Calculated properties

* amorphous indium zinc oxide with an atomic In:Zn ratio of 1:1, O atom (bonded to 2 In and 1 Zn; to 3 In and 1 Zn without the defect; 3.65 Å from the defect) at interstitial H (charge +1; as a hydroxyl; nearest metals Zn at 2.5 Å, Zn at 2.6 Å, Zn at 2.6 Å, In at 2.6 Å and In at 2.8 Å): LAK on r2SCAN geometries (remark: such values missed their lab check; a learned potential made the glass) ¹⁷O quadrupolar coupling constant C_Q 4.85 MHz